DFT results

formula & space group & system & method & result \\
\hline
Rh$_{3}$Nb$_{2}$Ta & P4/mmm, #123 & - & OFR2 & density of states within about 0.4 eV of the Fermi level 0.817 states/eV per atom \\
MoW$_{2}$TaN$_{4}$ & P$\bar{6}$m2, #187 & O dopant on a N site (next to 3 Mo and 3 W), substituted fraction x = 1/16 & DFT (r2SCAN) & substitution energy -0.74 eV \\
Ga$_{2}$Co$_{7}$La$_{3}$ & C2/m, #12 & Si dopant on a Ga site, substituted fraction x = 1/6 & DFT (PBEsol) & density of states within about 0.4 eV of the Fermi level 1.156 states/eV per atom; spin polarisation near the Fermi level -15.50 %; net spin moment of the cell 5.048 μB; largest spin moment on one atom 0.820 μB \\
Rh$_{2}$CoSeS$_{3}$ & R$\bar{3}$m, #166 & - & HSE03 & calculated band gap 0.00 eV \\
Bi$_{2}$Ti & - & slab cut parallel to the (101) plane, approximately 9 Å thick, with Pb on the outermost Bi sites & DFT (PBEsol) & mean distance to the nearest neighbour 2.813 Å; height between the outermost atoms 7.316 Å; distance from a replaced site to the nearest atom of the rest of the film 2.912 Å \\
ThSb & - & slab cut parallel to the (110) plane, approximately 11 Å thick, with Gd on the outermost Th sites & PBEsol+SOC & magnetic moment 1.75 μB/atom \\
Al$_{2}$S$_{3}$ & I4$_{1}$md, #109 & Sb dopant on a S site (3-fold site), substituted fraction x = 1/24 & DFT (r2SCAN) & net spin moment of the cell 1 μB; largest spin moment on one atom 0.319 μB \\
SiGeBi$_{2}$Te$_{6}$ & P31m, #157 & - & HSE06+D3(BJ) & volume 31.1 Å³/atom \\